Simulation summary

Calculations on phosphorus trifluoride (space group P2<sub>1</sub>2<sub>1</sub>2<sub>1</sub>) with r2SCAN+rVV10 yield a mass density of 2.33 g cm⁻³ and an atomisation energy per atom of 4.06 eV per atom.
With r2SCAN meta-GGA, we obtain for Th<sub>4</sub>C<sub>5</sub> (space group I-42d) a mass density of 10.79 g cm⁻³, a formation energy ΔE<sub>cp</sub> relative to the most competing phases of 109 meV atom⁻¹, an atomisation energy per atom of 7.16 eV per atom and a N(E<sub>F</sub>) of 0.44 per eV per atom.
With r2SCAN meta-GGA, we obtain for La<sub>2</sub>NiAl<sub>7</sub> (space group I4<sub>1</sub>md) a mass density of 4.33 g cm⁻³, a formation energy ΔE<sub>cp</sub> relative to the most competing phases of 13 meV atom⁻¹, an atomisation energy per atom of 4.30 eV per atom and a N(E<sub>F</sub>) of 0.21 per eV per atom.
With r2SCAN meta-GGA, we obtain for BaFeSn (space group Cmcm) a mass density of 5.73 g cm⁻³, a formation energy ΔE<sub>cp</sub> relative to the most competing phases of 90 meV atom⁻¹, an atomisation energy per atom of 3.79 eV per atom and a N(E<sub>F</sub>) of 0.44 per eV per atom.
Calculations on MnRuGa6 (space group Pmn21) with r2SCAN meta-GGA yield a mass density of 7.00 g cm⁻³ and an atomisation energy per atom of 3.54 eV per atom.
Calculations on HfZr<sub>3</sub>Re<sub>6</sub>Zn<sub>2</sub> (space group P3m1) with r2SCAN meta-GGA yield a mass density of 13.80 g cm⁻³, a formation energy ΔE<sub>cp</sub> relative to the most competing phases of 6 meV atom⁻¹, an atomisation energy per atom of 6.37 eV per atom and a N(E<sub>F</sub>) of 0.59 per eV per atom.
Calculations on Cu3SbS4 (space group Pmn21) with r2SCAN+rVV10 yield a mass density of 4.79 g cm⁻³, an atomisation energy per atom of 3.74 eV per atom and a N(E<sub>F</sub>) of 0.035 per eV per atom. In the lab, Cu3SbS4 (famatinite, I-42m) shows a density of 4.635 g/cm³ (300 K).
Calculations on SrBeI<sub>4</sub> (space group I4<sub>1</sub>/a) with r2SCAN meta-GGA yield a mass density of 4.61 g cm⁻³, a formation energy ΔE<sub>cp</sub> relative to the most competing phases of 71 meV atom⁻¹ and an atomisation energy per atom of 3.01 eV per atom.
With r2SCAN+U+rVV10, we obtain for Bi2NiO5 (space group Cc) a mass density of 8.51 g cm⁻³ and a formation energy ΔE<sub>cp</sub> relative to the most competing phases of 108 meV atom⁻¹.
Calculations on HfSbSiSe<sub>6</sub> (space group P-1) with r2SCAN+rVV10 yield a mass density of 5.55 g cm⁻³, a formation energy ΔE<sub>cp</sub> relative to the most competing phases of 42 meV atom⁻¹, an atomisation energy per atom of 4.11 eV per atom and a N(E<sub>F</sub>) of 0.19 per eV per atom.
Calculations on Al2Ti3O5 (space group Pmma) with r2SCAN+U yield a mass density of 4.37 g cm⁻³ and a formation energy ΔE<sub>cp</sub> relative to the most competing phases of 137 meV atom⁻¹.
With r2SCAN meta-GGA, we obtain for NaCdAs (space group Pnma) a mass density of 5.14 g cm⁻³, a formation energy ΔE<sub>cp</sub> relative to the most competing phases of -99 meV atom⁻¹ and an atomisation energy per atom of 2.18 eV per atom.
With r2SCAN+D4, we obtain for S8 V1 W1 (space group P1, triclinic) a mass density of 3.53 g cm⁻³ and a formation energy ΔE<sub>cp</sub> relative to the most competing phases of 55 meV atom⁻¹.
With r2SCAN+D4, we obtain for molybdenum disulfide (space group I-42d) a mass density of 3.68 g cm⁻³, a formation energy ΔE<sub>cp</sub> relative to the most competing phases of 654 meV atom⁻¹ and a N(E<sub>F</sub>) of 0.23 per eV per atom. As measured, MoS2 (P63/mmc) has a density of 4.9 g/cm³ (given as specific gravity).
Calculations on Y<sub>10</sub>TiB<sub>16</sub>O<sub>3</sub> (space group P-3m1) with r2SCAN meta-GGA yield a mass density of 5.31 g cm⁻³, a formation energy ΔE<sub>cp</sub> relative to the most competing phases of 50 meV atom⁻¹, an atomisation energy per atom of 6.26 eV per atom and a N(E<sub>F</sub>) of 0.29 per eV per atom.
Calculations on NaV<sub>3</sub>O<sub>6</sub> (space group P6<sub>3</sub>/m) with r2SCAN meta-GGA yield a mass density of 4.28 g cm⁻³, a formation energy ΔE<sub>cp</sub> relative to the most competing phases of 34 meV atom⁻¹, an atomisation energy per atom of 5.78 eV per atom and a N(E<sub>F</sub>) of 0.24 per eV per atom.